DFT results

Task: estimate the PBEsol result for substitutional Sn on the Mo site at the 1/2⟨111⟩ edge dislocation in Mo in Im3̄m, No. 229 (b = 1/2⟨111⟩, line direction ⟨112⟩, slip plane (110), defect spacing of 7.7 Å along the line).
Answer: dNN(Sn) in the bulk 2.78 Å and Löwdin charge of Sn in the bulk -0.34 e

Task: estimate the r2SCAN result for Sn_Ge at the 90° Shockley partial in Ge in Fd3̄m, No. 227 (Burgers vector 1/6⟨112⟩, line along ⟨110⟩, glide plane (111), core structure: glide set, with the double-period reconstruction, one defect per 16.1 Å of line).
Answer: dNN(Sn), bulk, q = 0 2.59 Å, Löwdin partial charge of Sn in the bulk for the 0 charge state 0.26 e and relaxation volume in the bulk, charge state 0 11.0 Å3

Q: What does r2SCAN give for Sn_Si at the Si core of the basal-plane 90° Shockley partial dislocation in SiC in P6₃mc, No. 186 (4H polytype, Burgers vector 1/3⟨1-100⟩, line along ⟨11-20⟩, glide plane (0001), core structure: glide set, with the double-period reconstruction, one defect per 12.3 Å of line)?
A: The dNN(Sn) at the dislocation core, q = 0 is 2.12 Å, the Löwdin charge on Sn at the dislocation core in charge state 0 is 1.10 e, the distance of the lowest-energy site from the dislocation core centre, charge state 0 is 2.0 Å and the excess Voronoi volume, in the undecorated dislocation core, of the lowest-energy site for defect charge 0 is 8.1 %.